DFT results

Formula  Space group  Case  Theory  Remark  ε$_{s}$  measured
In5GaAl2O12  P1  +2% biaxial strain in the (100) plane  DFT-PBEsol  -  13  -
Li2MgGeTe4  I-4  +1% biaxial strain in the (001) plane  DFT-PBEsol  -  9  -
Rb3CO3F  P63/m  -  DFT-PBEsol  -  10  -
Ba$_{2}$SH$_{2}$  #164  at a pressure of 6 GPa  r²SCAN+D3(BJ)  -  9  -
Rb$_{4}$HCl$_{2}$Br  #10  -  DFT (r2SCAN)  -  7  -
ScBi$_{2}$SbS$_{6}$  #1  under uniaxial strain of -1.2% in the [001] direction  DFT (r2SCAN)  -  31  -
Ti$_{3}$Pt$_{3}$Ge$_{2}$Pb  #119  -  DFT-PBEsol  doubtful  26  -
baddeleyite-type hafnium oxide  -  sheared by +3% between the [100] and [010] axes  DFT-PBEsol  -  18  unstrained HfO2 (monoclinic, P21/c): static permittivity = 18 (298 K, approximate)
Al$_{2}$STe$_{2}$  #44  -  DFT-PBEsol  -  10  -
α-PbBiVO$_{5}$  -  at a pressure of 5 GPa  DFT (r2SCAN)  -  34  -
Bi$_{2}$In$_{2}$S$_{5}$O  #1  -2.25% biaxial strain in (010), no Poisson relaxation  DFT (r2SCAN)  -  36  -
K$_{5}$CuO$_{2}$Te  #123  -  DFT-PBEsol  doubtful  8  -
SnZrSi2O7  C2  -  DFT-PBEsol  -  28  -
rubidium copper oxide RbCuO  #139  -  DFT-PBEsol  doubtful  7  -
Hg2SiSe3S  P1  -  DFT (r2SCAN)  -  17  -
SrCaSF$_{2}$  #123  m/n superlattice, m = 2, n = 2  DFT (r2SCAN)  -  19  -
CaB2HfO6  R-3c  -  DFT-PBEsol  -  11  -
LaCuSnS3  P21/m  -  DFT-PBEsol  -  25  -
scandium yttrium aluminum nitride Sc$_{2}$YAlN$_{4}$  #156  same cell size and shape as Sc$_{2}$InAlN$_{4}$  DFT (r2SCAN)  -  12  -
NaHClBr  #8  +1.5% biaxial strain in (100), no Poisson relaxation  r²SCAN+D3(BJ)  -  7  -
lutetium tantalum selenide LuTaSe$_{4}$  #13  -  r²SCAN+D3(BJ)  doubtful  25  -
HgGaAlS3Se  P1  -2% biaxial strain in the (010) plane  DFT-PBEsol  -  11  -
yttrium(III) selenide  #164  -  DFT-PBEsol  -  23  -
moganite (silica)  #15  -  DFT-PBEsol  -  5  SiO2 (amorphous, silica glass): static permittivity = 3.8 (298 K)